We ran r2SCAN+rVV10 on a lone Pt ad-atom on Zn(0001) and found that its distance to the nearest Zn atom (at the easiest hop's saddle) is 2.35 Å, its height above the clean surface's outermost atom (at the easiest hop's saddle) is 1.54 Å, its Bader charge (at the easiest hop's saddle) is -0.77 e and its magnitude of its Hirshfeld spin moment (at the easiest hop's saddle) is 0.00 μB. When a pair made of the K interstitial and Zr incorporated on the Si sublattice in quartz (O2Si) [P3221] (charge 0, spin 1/2, about C1 symmetry, nucleus: O with 1 Si at 1.58 Å and 1 Zr at 2.00 Å, 2.0 Å from the atom with the most spin) is calculated with PBEsol on HSE06 geometries (remark: this charge is never the stable one), the isotropic ¹⁷O hyperfine coupling a is -17.1 MHz, the axial ¹⁷O hyperfine coupling b (A∥ = a + 2b) is -1.41 MHz, the quadrupole coupling eQVzz/h of ¹⁷O is -2.44 MHz and the net spin on the atom (in its Voronoi cell) is 0.039 electrons. When Si on Hf's site next to Ti on Hf's site in HfSiO4 [I41/amd] (in its lowest form at each charge) is calculated with r²SCAN (remark: the supercell may bias an open shell's anisotropy; not checked against measurements), the slope of the formation energy with tensile biaxial strain in the (001) plane (charge +1, Fermi level at the valence band top) is 501 meV/%, the slope of the formation energy with tensile strain under uniaxial stress along [100] (charge +1, Fermi level at the valence band top, minimum over orientations) is 214 meV/% and the slope of the formation energy with tensile strain under uniaxial stress along [100] (charge +1, Fermi level at the valence band top, maximum over orientations) is 262 meV/%. We ran PBEsol ΔSCF on r2SCAN+rVV10 geometries on a Ti atom (in C9H21O3Ti; bonded to 3 O, and to 2 O of the surface) of the adsorbed product of the step Ti(OiPr)4 → Ti(OiPr)3* + OiPr* on bare monoclinic HfO2(-111) (coverage 0.76 per nm²) (remark: not checked against measurements; the product may have lower forms; less sure, as electrons probably drifted into a level that the hole pulls down; less sure for a transition metal in a compound) and found that its core-level Ti 2p3/2 binding-energy shift (relative to Ti bonded to 4 O in gaseous Ti(OiPr)4) is 0.50 eV. When one CO2 molecule in GeS2 (amorphous) (lowest-energy interstitial site of one cell, centre 3.4 Å from the nearest pristine host atom, shortest contact with the host O···S 3.19 Å, static configuration) is calculated with r2SCAN+rVV10 (remark: a learned potential made the glass), the harmonic wavenumber of the guest with the glass held still (7th highest mode) is 50 cm-1 and the harmonic wavenumber of the guest with the glass held still (8th highest mode) is 50 cm-1. We ran ωB97M-V/C-PCM//B3LYP-D4 on the rupture of the B–O bond of B(OH)2-OSi(OH)3 (a molecular model of borosilicate glass) by the OH⁻ anion in water (explicit solvation by 6 further H2O, 1 mol dm⁻³ etchant, by an associative mechanism) (remark: this method missed its lab check) and found that its Gibbs energy barrier at 25 °C (largest rise from the reactants or any minimum reached first) is 43.2 kJ/mol and its log10 of the Eyring rate per bond in s⁻¹ (25 °C, 1 mol/L of etchant) is 5.2. When Mg_i in amorphous W4N (largest interstitial voids as initial sites, relaxed, arithmetic mean over sites) is calculated with RPBE on r2SCAN geometries (remark: not checked against measurements; a learned potential made the glass; the glass settled further at some sites), the solution energy (against bulk Mg) is 1.36 eV. When an O atom (of a hydroxyl; neighbours In at 2.18 Å (which has 6 O), Ga at 2.24 Å (6 O), In at 2.25 Å (6 O); H at 0.979 Å; 0.98 Å from the defect) at interstitial H (charge +1; as a hydroxyl; nearest metals Ga at 2.6 Å, In at 2.7 Å, In at 2.8 Å, In at 2.8 Å and Ga at 3.1 Å) in amorphous In-Ga oxide (In:Ga = 2:1) is calculated with r2SCAN ΔSCF (remark: a learned potential made the glass; without the cell's charged background, about 0.2 eV higher per unit of positive charge), the core-level O 1s binding-energy shift (relative to its element's mean in the defect-free film) is 1.82 eV. We ran LAK on r2SCAN geometries on an O atom (bonded to 3 In; 3.22 Å from the defect) at an O vacancy holding one H (charge -1; as H on metal; the missing O was bonded to 2 In, 1 Ga and 1 Zn; nearest metals Zn at 1.9 Å, In at 2.3 Å, In at 2.3 Å, Ga at 2.5 Å and In at 3.4 Å) in amorphous InGaZnO_x (In/Ga/Zn molar ratio 1/2/1) (remark: such values missed their lab check; a learned potential made the glass; it may ionize in a larger cell; metals trap two of the electrons, and in HSE06 such forms are almost never as stable as charge +1) and found that its quadrupole coupling C_Q of ¹⁷O is 4.01 MHz. We ran rev-vdW-DF2 on Ni(CH2CHCH2)2 adsorbed on the (010) surface of NiSi with mixed Ni/Si termination (lattice parameters b < a < c) (remark: some starts fell apart, so it may be short-lived) and found that its zero-point energy change on adsorption is 0 eV, its net Bader charge on the adsorbate is -2.01 e, its work function change on adsorption (one adsorbate per 1.16 nm²) is -0.69 eV and its highest harmonic wavenumber of the adsorbate is 3086 cm-1. We ran HISS on tin substituting for zinc near the interface of amorphous Al2O3 on amorphous InGaZn4O7 (d = 1.4 Å from interface 2 into a-InGaZn4O7, local coordination 4 × O) (remark: one site in one model; shallow levels aren't counted; includes a wider rearrangement of the stack) and found that its stable charge with the Fermi level at the VBM of amorphous InGaZn4O7 is 2 e and its stable charge with the Fermi level at the CBM of amorphous InGaZn4O7 is 0.00 e. We ran rev-vdW-DF2//r2SCAN+rVV10 on the reaction Sr(dmae)* + F* → Sr vacancy + SrF(dmae)(g) (dmae = 2-dimethylaminoethoxide) at a top Sr atom (originally bonded to 7 F) on SrF2(111) (periodic surface cell, 1.29 nm² in area) (remark: not checked against measurements) and found that its desorption energy of the etch product is 6.12 eV.